Simulation summary

When CsRb₂AgF₄ (space group Imm2, no. 44) is calculated with DFT-LDA, the mean atomic volume is 20.1 Å3/atom.
When Hf₂TiCN₂ (space group I4/mmm, no. 139) (cell parameters taken from Hf₂ZrCN₂) is calculated with optB88-vdW, the theoretical E_gap is 0.00 eV.
We ran HSE06 hybrid DFT on MgO₂ (magnesium peroxide) (space group Pa-3, no. 205) ((001) plane strained biaxially by -4.5%) and found that its mean atomic volume is 8.8 Å3/atom.
We ran DFT (PBEsol) on CrNi3S4 (space group P-43m) and found that its formation energy per atom is -0.60 eV/atom.
When AuSbO4 (space group C2/c) is calculated with r2SCAN meta-GGA, the θD from elastic constants is 252.8 K.
We ran r2SCAN meta-GGA on Li₂Ba₂ZrSe₅ (space group C2/m, no. 12) and found that its conduction-band effective mass is 0.52 m0.
When V₂AuC (space group R3m, no. 160) is calculated with DFT-LDA, the electronic density of states near the Fermi level (within about 0.2 eV) is 0.597 states/eV per atom and the mean magnitude of the group velocity on the Fermi surface is 3.133 10⁵ m/s.
When Mg₄LiAg₂ (space group R-3m, no. 166) is calculated with SevenNet-0 (machine-learned potential), the elastic stiffness constant C44 is 10.92 GPa, the Poisson's ratio from the Hill-averaged bulk and shear moduli is 0.355, the speed of sound (longitudinal, polycrystalline) is 3.842 km/s, the S-wave velocity of the polycrystalline material is 1.820 km/s and the θD from elastic constants is 222.1 K.
When La₄TeSe₃S₂ (space group Pm, no. 6) is calculated with HSE06+D3(BJ) (remark: doubtful), the hole effective mass (harmonic mean over directions) is 1.189 m0.
When KTaO3 (space group Pm-3m) (+1.5% biaxial strain in the (110) plane) is calculated with LAK, the theoretical E_gap is 2.70 eV. Experimentally, unstrained KTaO3 (perovskite, Pm-3m) has a band gap of 3.6 eV.
When PtSiGe (space group Pmn2₁, no. 31) is calculated with HSE06 hybrid DFT, the formation energy per atom is -0.45 eV/atom.
We ran r2SCAN meta-GGA on AgZr₂Au₃ (space group P4/mmm, no. 123) and found that its formation energy per atom is -0.41 eV/atom.
We ran DFT (PBEsol) on Cd₄SbAsBr₂ (space group I-4, no. 82) and found that its lowest zone-center optical phonon frequency (negative if imaginary) is 26.74 1/cm.
When MnSeF (space group P3m1, no. 156) (sheared by +1.5% between the [11-20] and [1-100] axes) is calculated with DFT-LDA, the total magnetic moment per atom is 1.33 μB per atom.
When Zr2Si2TeSe (space group P4mm) is calculated with r2SCAN meta-GGA, the bulk elastic modulus is 55 GPa.
When Ag₃CuAl₂ (space group P3m1, no. 156) is calculated with PET-OMAD-S (machine-learned potential), the formation energy per atom is 0.03 eV/atom.
We ran PBEsol+D3(BJ) on Li2O (space group P42/mnm) and found that its formation energy per atom is -1.95 eV/atom. Experiment gives Li2O (anti-fluorite, Fm-3m) a formation enthalpy of -142.6 kcal/mol, or -2.061 eV/atom (298 K).
We ran r2SCAN meta-GGA on MgZnSSe (space group P4/mmm, no. 123) and found that its theoretical E_gap is 0.00 eV.
When In₂AlAsSb₂ (space group I-4m2, no. 119) (+4.5% biaxial strain parallel to (001), zero out-of-plane strain) is calculated with r2SCAN meta-GGA, the mean NN distance is 2.763 angstrom, the distance from arsenic to the closest atom in its first coordination shell is 2.758 angstrom and the largest As–ligand distance in the first coordination shell is 2.758 angstrom.
When GaInS₂ (space group R3m, no. 160) is calculated with LMBJ (remark: doubtful: the gap is so narrow that the bands may be inverted), the hole effective mass (harmonic mean over directions) is 0.304 m0.
When NbTiB4 (space group P6/mmm) is calculated with mBEEF, the mean atomic volume is 8.8 Å3/atom.
We ran DD-r2SCANH on Mg2Zn3O5 (space group I-4m2) (-3% biaxial strain in the (001) plane) and found that its theoretical E_gap is 4.09 eV. In the lab, Zn0.6Mg0.4O (alloy, wurtzite, P63mc) shows an optical gap of 4.35 eV (film, 298 K, direct-gap plot, excitonic edge, barrier layer, optical transmittance).
We ran PET-MAD-S 1.6 (machine-learned potential) on Rb₂PdF₅ (space group P4/mmm, no. 123) (under an applied pressure of 7.5 GPa) and found that its mean atomic volume is 15.6 Å3/atom.
We ran HSE06 hybrid DFT on ScGa₂Al₂N₅ (space group R3m, no. 160) and found that its lattice parameter a is 3.189 angstrom, its unit-cell edge length c is 39.37 angstrom, its D_calc is 4.430 g/cm^3, its mean NN distance is 1.931 angstrom, its distance from nitrogen to the closest atom in its first coordination shell is 1.885 angstrom and its largest N–ligand distance in the first coordination shell is 2.123 angstrom.
When Sc₂O₂S (scandium oxysulfide) (space group P-3m1, no. 164) ((0001) plane strained biaxially by +1.5%) is calculated with WC, the theoretical lowest direct bandgap is 2.843 eV.
When In₅P₄As (space group Imm2, no. 44) is calculated with DFT (PBEsol) (remark: without LO-TO splitting), the highest Γ-point phonon frequency is 330 1/cm.
When Hf₂TiSe₆ (space group P-3m1, no. 164) (cell parameters taken from Hf₂TiS₆) is calculated with HSE06+D3(BJ), the theoretical E_gap is 0.00 eV.
When Pt₃SSe₅ (space group P3m1, no. 156) is calculated with r2SCAN+rVV10, the electronic density of states near the Fermi level (within about 0.2 eV) is 0.087 states/eV per atom.
We ran r2SCAN meta-GGA on CrB-type tungsten monoboride (remark: without LO-TO splitting) and found that its highest Γ-point phonon frequency is 673 1/cm.
We ran DFT (PBEsol) on AlSc₃O₆ (space group R3, no. 146) and found that its formation energy per atom is -3.44 eV/atom.
We ran r2SCAN meta-GGA on ZrTiRh (space group P4/nmm) and found that its mean atomic volume is 17.3 Å3/atom.
We ran r2SCAN+D3(BJ) on BaFBr (space group Pnma) and found that its static εr is 6.1.